First-principles data

the reaction Al(C2H5)3* → Al(C2H5)2* + C2H5* on Al-terminated γ-TiAl(110) precovered with 6.6 I per nm² (1.37 nm² cell) was studied in harmonic transition-state theory on RPBE//rev-vdW-DF2 (remark: the surface itself rearranges; may include a further rebuilding of the surface; only an estimate, as no saddle converged; may be too fast, as any rise to the separated fragments isn't counted; the reactant is unbound in this method, so this means little), where its log10(k1/s⁻¹), forward step, T = 200 °C equals -13.1, its log10(k1/s⁻¹), forward step, T = 300 °C equals -9.0 and its log10(k1/s⁻¹), forward step, T = 400 °C equals -6.1.

Within r2SCAN+rVV10, sphalerite-type Al0.67Sc0.33N with Zn and Si occupying 8.33% and 8.33% of the cation sublattice, respectively (zero pressure, one Al24Sc16Si4Zn4N48 SQS) is found to have a CN_eff(Si) of 3.9, an average bond length of Si of 1.777 Å, a CN_eff(N) of 3.6 and an average bond length of N of 1.932 Å.

The reaction Sn(C2H5)* + 3 F* → Sn vacancy + SnF3(C2H5)(g) at a top Sn atom (originally bonded to 5 O and 1 F) on fluorinated (110) surface of rutile SnO2 bearing 9.3 F atoms per nm² (1.29 nm² surface cell) was studied in r2SCAN+rVV10 (remark: not checked against measurements; a state may be metastable; sensitive to the slab's thickness), where its etch product desorption energy equals 5.79 eV.

Within r2SCAN+rVV10, the wurtzite polymorph of Al0.67Sc0.33N with P substituting for 2.08 of every 100 anions (stress-free, single Al32Sc16PN47 special quasirandom structure, collective polarization reversal through the hexagonal-BN-like intermediate) (remark: not checked against measurements) is found to have an activation barrier for ferroelectric switching of 116.7 meV per formula unit, an energy of the polarization-reversed state with respect to the starting state, for a fixed dopant arrangement of 12.2 meV per formula unit and a ½ΔP on switching, c-axis component of 106.9 μC/cm2.

a Si dangling bond (backed by two O and one Si) near the interface of SiO2 on Si(111) (1.4 Å into the amorphous SiO2 from interface 1, total charge 0, reaction: Si• + HF → Si-F + H) was studied in r2SCAN + harmonic transition-state theory (remark: one path at one site in one model; the released atom ends up bonded, not free; only H's modes are counted, with one too many at the saddle; no tunnelling; not checked against measurements), where its forward H/D kinetic isotope effect at 125 °C equals 1.1 and its forward H/D kinetic isotope effect at 400 °C equals 1.1.

Within rev-vdW-DF2, CHC* → CH* + C* on N-precovered Ir(111) (5.8 N/nm²) (surface cell area 1.03 nm²) (remark: not checked against measurements; the layer rearranges into a higher form than its reference, and a lower one may exist) is found to have a reaction energy at infinite separation of the adsorbed species of 0.05 eV.

Within r²SCAN, an O atom (bonded to 4 In; 3.63 Å from the defect) at an O vacancy (charge 0; the missing O was bonded to 3 In and 1 Zn; nearest metals In at 1.9 Å, Zn at 1.9 Å, In at 2.1 Å, In at 3.2 Å and Zn at 3.5 Å) in amorphous InGaZnO_x (In/Ga/Zn molar ratio 3/2/1) (remark: not checked against measurements; a learned potential made the glass; it may ionize in a larger cell; with the core hole its sign may differ) is found to have an O 1s binding energy shift without final-state effects, relative to the O average in the defect-free film of 0.51 eV and an initial-state contribution to the O 1s binding energy shift, referenced to the same atom with no defect present of 0.04 eV.

the reaction Mo(C6H6)2* → Mo(C6H6)* + C6H6* on Mo(110) precovered with 9.1 NH per nm² (1.75 nm² cell) was studied in rev-vdW-DF2 (remark: this method missed its lab check on clean surfaces' barriers; the layer has a lower arrangement that the search missed; the barrier may be too high, as the path starts above the reactants' lowest state; the saddle has no imaginary mode on a rigid slab; any barrier to entering the layer is left out; DFT didn't follow the whole path), where its ETS − E(gas-phase reactant) equals -0.15 eV.